First-principles data

DFT-PBEsol gives Pd substituting for Pt in Pt3In2 (space group P63/mmc) (1 in 24) (remark: doubtful) a density of states within about 0.4 eV of the Fermi level of 0.217 states/eV per atom.
WC predicts that ordered ZnSe0.25Te0.75 (space group P3m1) has a calculated widest gap near the Fermi level of 0.586 eV and a calculated gap between filled and empty levels of 0.586 eV.
DFT-r2SCAN gives the (010) surface of In3Al2P3Sb2 (space group Cm) (6.3 Å film) a calculated smallest direct gap of 0.883 eV.
DFT-r2SCAN predicts that LiGeBiTe3 (11-20) (space group P3m1) (6.4 Å thick film) has a surface energy of 0.39 J/m².
DFT-PBEsol gives a neutral Al-on-Sr antisite in SrAl (space group Cmcm) (32-atom cell) a density of states within about 0.4 eV of the Fermi level of 0.692 states/eV per atom.
HSE12 gives Y8IrZn2 (space group P-1) a density of states within about 0.4 eV of the Fermi level of 0.501 states/eV per atom.
DFT-r2SCAN predicts that Ag2TeS2Se (0 1 0) (space group Cmc21) (12.6 Å thick film) has a surface energy of 0.03 J/m².
DFT-PBEsol predicts that LaBi2Sb2 (space group Cmcm) has an energy of formation of -0.50 eV per atom.
r2SCAN+SOC predicts that a (1 0 0)-oriented surface of copper germanide (Cu3Ge) (space group I4/mmm) (3.7 Å thick film) has a density of states within about 0.2 eV of the Fermi level of 0.346 states/eV per atom.
vdW-DF3-opt1 gives K3H2F (space group P-3m1) a volume of 19.9 Å³ per atom.
DFT-r2SCAN gives a neutral Ru vacancy in RuIr3 (space group P4/mmm) (32-atom cell, Ir-rich) a defect formation energy of 2.28 eV.
DFT (LDA) predicts that In2AlF6 (0 1 0) (space group C2/m) (3.6 Å thick film) (remark: doubtful: it includes the strain energy of another functional's geometry) has a surface energy of 0.40 J/m².
HSEsol predicts that Sc5Co4Ga (space group P4/mmm) has a net moment of 0.15 μB per atom.
DFT-PBEsol gives Sr3Mg2Al4 (0 1 0) (space group C2/m) (4.8 Å thick film) a density of states within about 0.2 eV of the Fermi level of 0.580 states/eV per atom.
DD-RSH-CAM gives HfV2O7 (space group Pa-3) a calculated widest gap near the Fermi level of 5.970 eV and a calculated gap between filled and empty levels of 5.970 eV.
PET-MAD-S 1.6 (machine-learned potential) predicts that CaPdBN (space group P4/nmm) has a bulk modulus of 121 GPa.